First-principles data

trigonal Hf$_2$ZrS$_3$Se$_3$ in P3m1 / rVV10 / polycrystalline shear modulus in the Voigt-Reuss-Hill approximation: 23.83 GPa / isotropic Young's modulus in the Voigt–Reuss–Hill (VRH) scheme: 59.02 GPa / elastic stiffness c11: 123.1 GPa / elastic stiffness c12: 25.77 GPa / elastic stiffness c13: 11.26 GPa
tetragonal K$_2$CaCdSb$_2$ in P$\bar{4}$m2 / AM05 / polycrystalline shear modulus in the Voigt-Reuss-Hill approximation: 12.60 GPa / isotropic Young's modulus in the Voigt–Reuss–Hill (VRH) scheme: 31.55 GPa / elastic stiffness c11: 46.02 GPa / elastic stiffness c12: 9.15 GPa / elastic stiffness c13: 12.31 GPa
monoclinic Sr$_2$ZnAl$_6$ in C2/m / PET-MAD-S 1.6 (machine-learned potential) / polycrystalline shear modulus in the Voigt-Reuss-Hill approximation: 22.84 GPa / isotropic Young's modulus in the Voigt–Reuss–Hill (VRH) scheme: 59.55 GPa / Poisson's ratio (Voigt–Reuss–Hill average): 0.304 / longitudinal sound speed in the polycrystalline material: 4.862 km/s / polycrystalline shear wave velocity: 2.581 km/s / Debye temperature (elastic): 308.0 K
tetragonal Cs$_2$MoOF$_5$ in I4mm / PET-OMat-S+D3(BJ) (machine-learned potential) / polycrystalline shear modulus in the Voigt-Reuss-Hill approximation: 4.63 GPa / isotropic Young's modulus in the Voigt–Reuss–Hill (VRH) scheme: 12.57 GPa / elastic stiffness c11: 21.85 GPa / elastic stiffness c12: 11.77 GPa / elastic stiffness c13: 11.47 GPa / elastic stiffness c33: 19.48 GPa
orthorhombic Cs$_2$Li$_4$BiSb in Pmm2 / GGA-PBEsol / polycrystalline shear modulus in the Voigt-Reuss-Hill approximation: 9.80 GPa / isotropic Young's modulus in the Voigt–Reuss–Hill (VRH) scheme: 24.42 GPa / Poisson's ratio (Voigt–Reuss–Hill average): 0.246 / longitudinal sound speed in the polycrystalline material: 2.670 km/s / polycrystalline shear wave velocity: 1.550 km/s
rhombohedral ordered Cs$_{1.5}$Li$_{1.5}$Sb in R$\bar{3}$m / MACE-MPA-0 (machine-learned potential) / polycrystalline shear modulus in the Voigt-Reuss-Hill approximation: 6.97 GPa / isotropic Young's modulus in the Voigt–Reuss–Hill (VRH) scheme: 17.93 GPa / elastic stiffness c11: 22.52 GPa / elastic stiffness c12: 6.29 GPa / elastic stiffness c13: 10.32 GPa / elastic stiffness c33: 30.53 GPa
tetragonal BaCuGe$_3$ in I4mm / MACE-MPA-0 (machine-learned potential) / polycrystalline shear modulus in the Voigt-Reuss-Hill approximation: 23.62 GPa / isotropic Young's modulus in the Voigt–Reuss–Hill (VRH) scheme: 62.09 GPa / elastic stiffness c11: 83.60 GPa / elastic stiffness c12: 46.96 GPa / elastic stiffness c13: 38.71 GPa / elastic stiffness c33: 85.45 GPa
triclinic Zn$_3$V$_2$O$_8$ in P$\bar{1}$ / CHGNet 0.3.0 (machine-learned potential) / polycrystalline shear modulus in the Voigt-Reuss-Hill approximation: 16.46 GPa / isotropic Young's modulus in the Voigt–Reuss–Hill (VRH) scheme: 43.58 GPa / Poisson's ratio (Voigt–Reuss–Hill average): 0.324 / longitudinal sound speed in the polycrystalline material: 3.913 km/s / polycrystalline shear wave velocity: 1.997 km/s / Debye temperature (elastic): 282.0 K
monoclinic Mg$_2$AgInS$_4$ in Cm / GGA-PBEsol / polycrystalline shear modulus in the Voigt-Reuss-Hill approximation: 15.89 GPa / isotropic Young's modulus in the Voigt–Reuss–Hill (VRH) scheme: 43.51 GPa / Poisson's ratio (Voigt–Reuss–Hill average): 0.369 / longitudinal sound speed in the polycrystalline material: 4.621 km/s / polycrystalline shear wave velocity: 2.104 km/s
ZnInGaSe4 in I-4 / MACE-MPA-0 (machine-learned potential) / polycrystalline shear modulus in the Voigt-Reuss-Hill approximation: 19.75 GPa / isotropic Young's modulus in the Voigt–Reuss–Hill (VRH) scheme: 50.10 GPa / maximum zone-centre phonon frequency ω$_{max}$ of the modelled cell: 221.6 1/cm / mixing energy relative to ZnIn$_2$Se$_4$ and ZnGa$_2$Se$_4$ in the I$\bar{4}$2m structure: -1.077 meV per atom / Poisson's ratio (Voigt–Reuss–Hill average): 0.268 / longitudinal sound speed in the polycrystalline material: 3.539 km/s
rhombohedral SrSc$_2$HfO$_6$ in R3 / MACE-MPA-0 (machine-learned potential) / polycrystalline shear modulus in the Voigt-Reuss-Hill approximation: 65.34 GPa / isotropic Young's modulus in the Voigt–Reuss–Hill (VRH) scheme: 168.9 GPa / elastic stiffness c11: 255.3 GPa / elastic stiffness c12: 115.5 GPa / elastic stiffness c13: 76.83 GPa / elastic stiffness c33: 193.4 GPa
half-Heusler TiPtGe in F-43m / r²SCAN / polycrystalline shear modulus in the Voigt-Reuss-Hill approximation: 67.45 GPa / isotropic Young's modulus in the Voigt–Reuss–Hill (VRH) scheme: 178.5 GPa / elastic stiffness c11: 227.7 GPa / elastic stiffness c12: 138.4 GPa / elastic stiffness c44: 88.94 GPa / Poisson's ratio (Voigt–Reuss–Hill average): 0.323
monoclinic Rb$_2$LuSbTe$_4$ in P2/m / GGA-PBEsol / polycrystalline shear modulus in the Voigt-Reuss-Hill approximation: 17.27 GPa / isotropic Young's modulus in the Voigt–Reuss–Hill (VRH) scheme: 43.42 GPa / Poisson's ratio (Voigt–Reuss–Hill average): 0.257 / longitudinal sound speed in the polycrystalline material: 3.046 km/s / polycrystalline shear wave velocity: 1.741 km/s
monoclinic CsVOBr$_2$Cl$_2$ in C2 / GGA-PBEsol / polycrystalline shear modulus in the Voigt-Reuss-Hill approximation: 3.57 GPa / isotropic Young's modulus in the Voigt–Reuss–Hill (VRH) scheme: 9.28 GPa / maximum zone-centre phonon frequency ω$_{max}$ of the modelled cell: 1045 1/cm / Poisson's ratio (Voigt–Reuss–Hill average): 0.299 / longitudinal sound speed in the polycrystalline material: 1.891 km/s / polycrystalline shear wave velocity: 1.013 km/s
trigonal Mg$_3$Mn$_2$HgTe$_6$ in P3m1 / MACE-MPA-0 (machine-learned potential) (remark: not the ground state) / polycrystalline shear modulus in the Voigt-Reuss-Hill approximation: 12.59 GPa / isotropic Young's modulus in the Voigt–Reuss–Hill (VRH) scheme: 33.89 GPa / elastic stiffness c11: 55.41 GPa / elastic stiffness c12: 30.02 GPa / elastic stiffness c13: 24.59 GPa / elastic stiffness c33: 60.92 GPa
orthorhombic Ga$_2$AlAs$_3$ in C222$_1$ / PET-OMat-S (machine-learned potential) / polycrystalline shear modulus in the Voigt-Reuss-Hill approximation: 39.45 GPa / isotropic Young's modulus in the Voigt–Reuss–Hill (VRH) scheme: 97.60 GPa / Poisson's ratio (Voigt–Reuss–Hill average): 0.237 / estimated Vickers hardness (empirical correlation): 5.958 GPa / longitudinal sound speed in the polycrystalline material: 5.007 km/s / polycrystalline shear wave velocity: 2.940 km/s
rhombohedral Sc$_4$Au$_3$ in R$\bar{3}$m / SevenNet-l3i5 (machine-learned potential) / polycrystalline shear modulus in the Voigt-Reuss-Hill approximation: 21.00 GPa / isotropic Young's modulus in the Voigt–Reuss–Hill (VRH) scheme: 58.08 GPa / elastic stiffness c11: 113.6 GPa / elastic stiffness c12: 75.52 GPa / elastic stiffness c13: 67.10 GPa / elastic stiffness c33: 101.4 GPa
tetragonal HgCdZn$_6$Se$_8$ in P$\bar{4}$2m / PET-OMat-S (machine-learned potential) / polycrystalline shear modulus in the Voigt-Reuss-Hill approximation: 23.63 GPa / isotropic Young's modulus in the Voigt–Reuss–Hill (VRH) scheme: 61.54 GPa / elastic stiffness c11: 71.44 GPa / elastic stiffness c12: 41.95 GPa / elastic stiffness c13: 41.88 GPa / elastic stiffness c33: 71.65 GPa
tetragonal La$_2$Ir$_2$GeSi in P4mm / PET-MAD-S 1.6 (machine-learned potential) / polycrystalline shear modulus in the Voigt-Reuss-Hill approximation: 43.33 GPa / isotropic Young's modulus in the Voigt–Reuss–Hill (VRH) scheme: 102.8 GPa / elastic stiffness c11: 181.2 GPa / elastic stiffness c12: 57.17 GPa / elastic stiffness c13: 27.87 GPa / elastic stiffness c33: 41.28 GPa
BaAuO2 in C2/m / PET-OMAD-S (machine-learned potential) / polycrystalline shear modulus in the Voigt-Reuss-Hill approximation: 24.61 GPa / isotropic Young's modulus in the Voigt–Reuss–Hill (VRH) scheme: 66.95 GPa / Poisson's ratio (Voigt–Reuss–Hill average): 0.360 / longitudinal sound speed in the polycrystalline material: 3.617 km/s / polycrystalline shear wave velocity: 1.690 km/s / Debye temperature (elastic): 217.6 K
monoclinic AlPS$_2$Se$_2$ in C2 / GGA-PBEsol / polycrystalline shear modulus in the Voigt-Reuss-Hill approximation: 14.72 GPa / isotropic Young's modulus in the Voigt–Reuss–Hill (VRH) scheme: 36.30 GPa / Poisson's ratio (Voigt–Reuss–Hill average): 0.233 / longitudinal sound speed in the polycrystalline material: 3.603 km/s / polycrystalline shear wave velocity: 2.125 km/s
tetragonal MgCdGe$_2$As$_4$ in I$\bar{4}$ / PET-OMat-S (machine-learned potential) / polycrystalline shear modulus in the Voigt-Reuss-Hill approximation: 25.83 GPa / isotropic Young's modulus in the Voigt–Reuss–Hill (VRH) scheme: 66.14 GPa / elastic stiffness c11: 76.30 GPa / elastic stiffness c12: 38.56 GPa / elastic stiffness c13: 38.51 GPa / elastic stiffness c33: 68.11 GPa
tetragonal Mg$_6$CdZnS$_8$ in P4/mmm / MACE-MPA-0 (machine-learned potential) / polycrystalline shear modulus in the Voigt-Reuss-Hill approximation: 42.05 GPa / isotropic Young's modulus in the Voigt–Reuss–Hill (VRH) scheme: 105.7 GPa / elastic stiffness c11: 121.2 GPa / elastic stiffness c12: 46.44 GPa / elastic stiffness c13: 47.30 GPa / elastic stiffness c33: 126.9 GPa
monoclinic Sr$_2$ZnO$_2$Br$_2$ in C2/m / GGA-PBEsol / polycrystalline shear modulus in the Voigt-Reuss-Hill approximation: 20.08 GPa / isotropic Young's modulus in the Voigt–Reuss–Hill (VRH) scheme: 52.35 GPa / maximum zone-centre phonon frequency ω$_{max}$ of the modelled cell: 687.4 1/cm / Poisson's ratio (Voigt–Reuss–Hill average): 0.304 / longitudinal sound speed in the polycrystalline material: 3.845 km/s / polycrystalline shear wave velocity: 2.041 km/s